Computed values

DFT-r2SCAN run on Al3GaSb2As2 (Cmm2) finished: hole effective mass (harmonic mean over directions) = 0.193 mₑ, VRH shear modulus G = 38.37 GPa, E_VRH = 95.91 GPa, ΔH_mix relative to Al3GaSb4 (P-43m) and Al3GaAs4 (P-43m) = 38.63 meV per atom, isotropic Poisson ratio (VRH) = 0.250, calculated Vickers hardness (empirical relation) = 5.794 GPa
WC run on InAlPAs (I2_12_12_1), neutral fluorine interstitial defect (F_i), 32-atom cell, chemical potentials of the pure elements (remark: doubtful: it includes the strain energy of another functional's geometry) finished: ΔEf = -2.4 eV
DD-PBE0 run on K2H2AlOF5 (Cmcm) finished: computed width of the largest electronic gap close to EF = 11.91 eV, computed HOMO-LUMO energy gap ΔEHL = 11.91 eV
DFT-HSE06 run on L12 Fe3Pt, antimony substituting for platinum (Sb_Pt), substituted fraction x = 1/8 (remark: doubtful: the cells may be in different spin or electronic states, so their differences needn't come from the stated change) finished: substitution energy E_sub = 1.0 eV
r2SCAN+D3(BJ) run on PtPdTe3S (P3m1) finished: V/N = 23 Å3/atom
DFT-r2SCAN run on Ba2Sr2CuAgSb2 (P-4m2) finished: onset of the high-absorption region (α ≥ 10/μm) = 0.751 eV, reflectance (589 nm) = 36.81 %, n at 589 nm = 3.025, extinction coefficient κ (λ = 589 nm) = 1.718, n at 193 nm = 0.856, extinction coefficient κ (λ = 193 nm) = 1.458
DFT-PBEsol run on Cs4RhO4 (C2/m) finished: formation energy = -1.2 eV atom⁻¹
optB88-vdW run on RbHS (Cmcm), neutral native hydrogen interstitial (H_i), calculated in a cell of 24 atoms finished: total magnetization of the cell = 1 Bohr magnetons, maximum atom-resolved spin moment = 0.681 Bohr magnetons